Simulation summary

When ordered Hf₀.₈Zr₀.₂S₁.₆Te₀.₄ (space group No. 156) is calculated with optB86b-vdW, the density of states within about 0.4 eV of the Fermi level is 0.257 states/eV per atom.

When Pd₃NiFe₁₂ (space group No. 221) is calculated with DFT-PBEsol, the density of states within about 0.4 eV of the Fermi level is 1.042 states/eV per atom, the spin polarisation near the Fermi level is -58.87 %, the shear modulus (Hill average) is 65.20 GPa, the Young's modulus (Hill average) is 176.3 GPa, the elastic constant C11 is 237.0 GPa and the elastic constant C12 is 179.4 GPa.

When VWS₂Te₂ (space group No. 187) (spins alternating (10-10) planes) is calculated with rev-vdW-DF2, the density of states within about 0.4 eV of the Fermi level is 0.716 states/eV per atom, the largest spin moment on one atom is 0.120 μB and the energy relative to the ferromagnetic start is 3.95 meV per V atom.

We ran DFT-PBEsol on CoIr₉Ru₂ (space group No. 123) and found that its density of states within about 0.4 eV of the Fermi level is 0.993 states/eV per atom and its spin polarisation near the Fermi level is -0.67 %.

When Mg₄La₃Sr (space group No. 141) is calculated with DFT-HSE06, the density of states within about 0.4 eV of the Fermi level is 0.875 states/eV per atom.

We ran DFT-PBEsol on Ga₂ZnCo₉ (space group No. 123) and found that its density of states within about 0.4 eV of the Fermi level is 1.431 states/eV per atom, its spin polarisation near the Fermi level is -75.23 % and its largest spin moment on one atom is 1.574 μB.

We ran HISS on W₁₀O₂₉ (space group No. 10) (remark: doubtful: the cell isn't fully relaxed) and found that its density of states within about 0.4 eV of the Fermi level is 0.084 states/eV per atom.

When Cu₄O₃ (space group No. 141) (-2.4% biaxial strain in the (110) plane) is calculated with DFT-r2SCAN (remark: doubtful: the average over energy may be far from the value at the Fermi level itself, and can even change the other way), the density of states within about 0.4 eV of the Fermi level is 0.175 states/eV per atom and the spin polarisation near the Fermi level is -5.32 %.

When Zr3TaC2 (space group C2/m) is calculated with DFT-r2SCAN, the density of states within about 0.4 eV of the Fermi level is 0.557 states/eV per atom.

When Pt₉MnHf₂ (space group No. 123) (spins ferromagnetic) is calculated with mBEEF, the density of states within about 0.4 eV of the Fermi level is 0.495 states/eV per atom, the spin polarisation near the Fermi level is 17.40 % and the largest spin moment on one atom is 4.224 μB.

When Mo3RuIrPt (space group Amm2) (+2.4% uniaxial strain along [001], other dimensions held) is calculated with DFT-r2SCAN, the density of states within about 0.4 eV of the Fermi level is 0.777 states/eV per atom and the uniaxial stress, positive in tension is 10.03 GPa.

We ran DFT-r2SCAN on PbGa₅Sr₅ (space group No. 187) and found that its density of states within about 0.4 eV of the Fermi level is 0.339 states/eV per atom.

We ran DFT-PBEsol on In₁₂NiCo₃ (space group No. 38) (at 6 GPa) and found that its density of states within about 0.4 eV of the Fermi level is 0.390 states/eV per atom.

When Zr4S2Se5Te (space group P3m1) (+0.75% biaxial strain in the (0001) plane) is calculated with r2SCAN+rVV10, the density of states within about 0.4 eV of the Fermi level is 0.209 states/eV per atom.

We ran DFT-r2SCAN on Al₂Co₇ (space group No. 164) (spins ferromagnetic) and found that its density of states within about 0.4 eV of the Fermi level is 0.825 states/eV per atom, its spin polarisation near the Fermi level is -62.92 % and its largest spin moment on one atom is 2.062 μB.

When MnFe4Pt3Pd4 (space group Pmmm) (+3% shear strain between [100] and [010]) is calculated with DFT-PBEsol (remark: not the ground state), the density of states within about 0.4 eV of the Fermi level is 0.922 states/eV per atom, the spin polarisation near the Fermi level is -39.52 %, the largest spin moment on one atom is 3.591 μB, the energy relative to the unstrained cell is 5.087 meV/atom and the shear stress is 3.873 GPa.

When Ru₂BC₃ (space group No. 42) is calculated with DFT-r2SCAN, the density of states within about 0.4 eV of the Fermi level is 0.518 states/eV per atom, the shear modulus (Hill average) is 123.5 GPa, the Young's modulus (Hill average) is 316.0 GPa, the Poisson's ratio (Hill average) is 0.279, the longitudinal speed of sound in a polycrystal is 7.252 km/s and the transverse speed of sound in a polycrystal is 4.012 km/s.

When MoReVNbB₄ (space group No. 38) (+1% biaxial strain in the (100) plane, other dimensions held) is calculated with DFT-PBEsol, the density of states within about 0.4 eV of the Fermi level is 0.449 states/eV per atom, the energy relative to the unstrained cell is 4.511 meV/atom and the mean in-plane stress, positive in tension is 7.146 GPa.

We ran DFT-PBEsol on Ti4InAs3 (space group P63/mmc) (+1% biaxial strain in the (11-20) plane) and found that its density of states within about 0.4 eV of the Fermi level is 0.620 states/eV per atom, its energy relative to the unstrained cell is 1.736 meV/atom and its mean in-plane stress, positive in tension is 1.700 GPa.

We ran DFT (LDA) on ordered Mo₀.₅W₀.₅Ir₃Ge₄ (space group No. 146) (at 12 GPa) and found that its density of states within about 0.4 eV of the Fermi level is 0.511 states/eV per atom.

We ran MS-B86bl on Ir6ZnAl5 (space group Cmmm) and found that its density of states within about 0.4 eV of the Fermi level is 0.129 states/eV per atom.

We ran HISS on Fe13Ge3 (space group Pm-3m) (+1.5% biaxial strain in the (001) plane) and found that its density of states within about 0.4 eV of the Fermi level is 0.238 states/eV per atom, its spin polarisation near the Fermi level is -10.33 % and its largest spin moment on one atom is 3.195 μB.

When Ru₄YSi₆ (space group No. 121) is calculated with WC, the density of states within about 0.4 eV of the Fermi level is 0.376 states/eV per atom.

When Nb₂Se₅ (space group No. 12) is calculated with DFT (LDA), the density of states within about 0.4 eV of the Fermi level is 0.419 states/eV per atom.